First-principles data

When FeZn13 (C2/m) (-2% biaxial strain in the (001) plane) is calculated with PBE (remark: doubtful), the energy relative to the unstrained cell is 6.313 meV/atom. When CdCl₂ (R3̄m, no. 166) ([0001], [11̄00] shear strain component = +1.5%) is calculated with MACE-MPA-0+D3(BJ) (machine-learned potential), the energy relative to the unstrained cell is 0.075 meV/atom and the shear stress is 0.065 GPa. When a nanosheet of In₂Te₃ (both in-plane lattice constants changed by +0.75%) is calculated with SevenNet-0 (machine-learned potential), the energy relative to the unstrained cell is 0.623 meV/atom and the mean in-plane stress, positive in tension is 0.406 N/m. We ran PBE on InGaAl2Se6 (R3) (+2.4% biaxial strain in the (0001) plane) and found that its energy relative to the unstrained cell is 10.56 meV/atom and its mean in-plane stress, positive in tension is 3.058 GPa. We ran MACE-MPA-0 (machine-learned potential) on Hf5C2N3 (R-3m) (+2.4% biaxial strain in the (0001) plane, other dimensions held) and found that its energy relative to the unstrained cell is 26.55 meV/atom and its mean in-plane stress, positive in tension is 13.85 GPa. When TiPtSi (Pnma, no. 62) ((100)-plane biaxial strain: +2.4%) is calculated with MACE-MPA-0 (machine-learned potential), the energy relative to the unstrained cell is 17.14 meV/atom and the mean in-plane stress, positive in tension is 7.353 GPa. When CuPt-ordered GaAs₀.₅Sb₀.₅ (R3m, no. 160) ((0001)-plane biaxial strain: -2.25%) is calculated with PBEsol, the energy relative to the unstrained cell is 11.54 meV/atom and the mean in-plane stress, positive in tension is -3.215 GPa. When Ga₂Al₂N₂AsP (P2, no. 3) ((001)-plane biaxial strain: +1.5%) is calculated with PBE, the energy relative to the unstrained cell is 3.654 meV/atom and the mean in-plane stress, positive in tension is 2.369 GPa.